First-principles data

LiNbMoB6 [P-6m2, #187] by r2SCAN → formation energy -0.52 eV per atom
ScW2Ge [P-1, #2] by r2SCAN → formation energy -0.37 eV per atom
SrCrF5 [P212121] by r2SCAN+U → formation energy -3.58 eV per atom
ZnBeSe2 [Pna21] by r2SCAN+rVV10 → formation energy -0.87 eV per atom
ZnGa2SnN4 [Pmn21] by r2SCAN → formation energy -0.36 eV per atom
Ti2Zn5Sn [P4/mmm] by r2SCAN → formation energy -0.26 eV per atom
ZnSc3HfNb5N10 [C2221, #20] by r2SCAN → formation energy -1.63 eV per atom
La4O5 [P-3m1, #164] by r2SCAN → formation energy -3.40 eV per atom
MgSi2Se5 [C2221] by r2SCAN+rVV10 → formation energy -0.68 eV per atom
Mn3Ir13 [R-3m, #166] by r2SCAN → formation energy -0.15 eV per atom
K2Ti5Te8 [P2/m] by r2SCAN → formation energy -0.90 eV per atom
Na4AlNH4 [P4/mmm] by r2SCAN+rVV10 → formation energy -0.26 eV per atom
TiNb2O5 [P-1, #2] by r2SCAN+U → formation energy -2.91 eV per atom
Fe2CoBe [F-43m, #216] by r2SCAN → formation energy -0.03 eV per atom
Fe5Pd [P4/nmm, #129] by r2SCAN → formation energy -0.04 eV per atom
potassium chlorate (KClO3) [P-43m, #215] by r2SCAN → formation energy -0.77 eV per atom [measured: KClO3 (P21/m): formation enthalpy -397.73 kJ/mol (298.15 K)]
nickel disulfide (NiS2) [Pbca, #61], no spin by r2SCAN+rVV10 → formation energy -0.36 eV per atom [measured: NiS2 (Pa-3): formation enthalpy -131.4 kJ/mol (298 K)]
ThMn3Ga2 [P6/mmm] by r2SCAN → formation energy -0.31 eV per atom
ScPd2Al [Pnma, #62] by r2SCAN → formation energy -0.88 eV per atom
W3CrPt8 [Cmmm, #65] by r2SCAN → formation energy -0.34 eV per atom
ZnOs2O6 [P42/mnm, #136] by r2SCAN → formation energy -1.24 eV per atom
Cu3InAlBi3 [P3m1, #156] by r2SCAN+rVV10 → formation energy 0.19 eV per atom
Ba5SrAuScHf2Ti2O18 [P3m1, #156] by r2SCAN → formation energy -3.10 eV per atom
Na2HfS3 [Fddd, #70] by r2SCANh → formation energy -1.75 eV per atom